First-principles data

With SevenNet-0 (machine-learned potential), we obtain for AgZnVO4 (space group I-4) (+0.8% biaxial strain parallel to (100)) a volume per atom of 16.2 A^3/atom.

Calculations on TaMo5Pt2 (space group P-4m2) with PET-OMat-S (machine-learned potential) yield a volume per atom of 16.0 A^3/atom.